DFT results

K24Ir8O33 (Cmm2) | DFT (r2SCAN) (remark: the crystal is unstable) | reaction energy for O2 evolution: 0.59 eV per molecule